{"formula": "HfSiO4 (hafnium orthosilicate)", "sg": "I41/amd, tetragonal", "case": "Si vacancy (VSi), net spin moment: 3 μB for charge +1, 2 μB for charge 0", "xc": "DD-r2SCAN", "remark": "the same atoms are lower as another defect; the spin is unsure", "(+1/0) defect level above the top of the valence band [eV]": 2.47, "(+1/0) defect level below the bottom of the conduction band [eV]": 6.11}
{"formula": "SiClOC(CH3)(CHC(CH3)(O))(a) → acac(a) + SiCl(a) on CoSi (100) with Co/Si termination", "case": "acac: acetylacetonate", "xc": "rev-vdW-DF2", "remark": "this method missed its lab check; the saddle has no imaginary mode on a rigid slab", "E_a from the adsorbed reactant [eV]": 0.61}
{"formula": "hydroxylated m-HfO2(-111) (2.3 terminal OH and 2.3 μ-OH per nm²)", "case": "loss peak (mostly the bend of OH bonded to two Hf) in the infrared difference spectrum (after less before, reacting groups only, field normal to the surface, 20 cm-1 line width) of the step O-H* + HfBr4 → O-HfBr3* + HBr, slab model with a cell area of 1.3 nm²", "xc": "r2SCAN+rVV10", "remark": "such values missed their lab check in r2SCAN+rVV10; the product may have lower forms", "ω_harm [cm^-1]": 1080}
{"formula": "SiH2Cl2* ⟶ SiHCl2* + H* dissociation on the mixed Ru/Si-terminated (110) facet of RuSi (CsCl type)", "xc": "harmonic transition-state theory on r2SCAN+rVV10//rev-vdW-DF2", "remark": "the same calculation in rev-vdW-DF2 missed its lab check on barriers; it probably has a faster way to split", "decadic logarithm of the forward rate coefficient in s⁻¹ at 200 °C": 9.8, "decadic logarithm of the forward rate coefficient in s⁻¹ at 300 °C": 10.4, "decadic logarithm of the forward rate coefficient in s⁻¹ at 400 °C": 10.9, "log10 of the site-normalized backward rate constant in s⁻¹ at unit coverages, 300 °C": 9.9, "log10 of the reaction probability per gas-surface collision at 300 °C": 0.0}
{"formula": "CCHCHCCO* fragmentation step giving CCHCHC* + CO* on an Rh(211) slab", "xc": "RPBE//rev-vdW-DF2", "remark": "not checked against measurements", "energy of reaction with all species adsorbed separately [eV]": -1.03}
{"formula": "Pt(MeCp)Me3 adsorbed on hydroxylated bixbyite Y2O3(111), with 3.1 bridging OH per nm²", "case": "coverage 0.52 per nm², intact", "xc": "r2SCAN+rVV10", "shortest bond from adsorbate C to surface Y [angstrom]": 3.14, "largest change in Pt–C bond distance upon adsorption [angstrom]": 0.030}
{"formula": "p(2×1)-O/Mo(110) (0.5 ML, threefold hollow)", "case": "surface Mo atom (bonded to H, O and 10 Mo, and to N of the adsorbate; 1.1 Å below the adsorbate-free surface's top heavy atom) beside the adsorbed product of the step NH3 → NH2* + H* (NH3 dissociates at a bond to H), adsorbate coverage of 0.89 per nm²", "xc": "r2SCAN on r2SCAN+rVV10 geometries", "remark": "the product may have lower forms", "Bader charge on Mo in the ground state [e]": 0.73, "Bader charge of Mo with the core hole (hole charge included) [e]": 0.27}
{"formula": "elementary step N2H4* + * → NH2NH* + H* on Ru(10-15)", "xc": "harmonic transition-state theory on rev-vdW-DF2", "remark": "this method missed its lab check on barriers", "decadic logarithm of the forward rate coefficient in s⁻¹ at 200 °C": 8.0, "decadic logarithm of the forward rate coefficient in s⁻¹ at 300 °C": 8.9, "decadic logarithm of the forward rate coefficient in s⁻¹ at 400 °C": 9.6, "log10 of the site-normalized backward rate constant in s⁻¹ at unit coverages, 300 °C": 3.5, "log10 of the reaction probability per gas-surface collision at 300 °C": 0.0}
{"formula": "the gas-phase reaction cyclo[C(CH2CH3)CH2CH2CH2CH] → cyclo[C(CH2CH3)CHCH2CHCH] + H2", "xc": "transition-state theory on ωB97M(2)//PBE0-D3(BJ) with Lindemann falloff", "remark": "the same calculation in ωB97M-V missed its lab check on main-group rates", "base-10 logarithm of the reaction rate constant in s⁻¹ at 300 °C in N2 at 100 Pa": -10.0}
{"formula": "clean (001) face of TiSi2 in the C54 structure", "case": "surface Ti atom (bonded to H and 8 Si, and to As of the adsorbate; level with the adsorbate-free surface's top heavy atom) beside reacted AsH3 (split into AsH2 (on Si and Ti) and H (on Si and Ti)), adsorbate coverage of 0.64 per nm²", "xc": "r2SCAN ΔSCF on r2SCAN+rVV10 geometries", "remark": "its lab check passed, but had no case like this; the thin slab distorts; the surface is metastable, as it has a lower form; its calibration, in a metal, may not carry over; other products may be lower", "Ti 2p3/2 core-level binding energy relative to E_F (calibrated against one experimental peak) [eV]": 453.93}
{"formula": "MgO", "sg": "Fm-3m", "case": "Ag on Mg's site, in its lowest form at each charge", "xc": "DD-r2SCAN", "remark": "not checked against measurements", "Ω_rel at q = 0 [Å3]": 7.5}
{"formula": "InGaZnO4 in the amorphous state", "case": "O atom (bonded to 2 In and 1 Zn; 3.97 Å from the defect) at interstitial H (charge -1; as a hydroxyl; nearest metals Ga at 2.6 Å, Zn at 2.6 Å, Zn at 2.8 Å, In at 2.9 Å and In at 3.1 Å)", "xc": "DFT (r2SCAN)", "remark": "not checked against measurements; a learned potential made the glass; metals trap two of the electrons, and in HSE06 such forms are almost never as stable as charge +1; without the cell's charged background, about 0.2 eV higher per unit of positive charge; with the core hole its sign may differ", "initial-state oxygen 1s core-electron binding energy minus its mean value in the film without defects [eV]": -1.05, "O 1s binding energy shift without final-state effects, relative to the same atom in the absence of the defect [eV]": 0.01}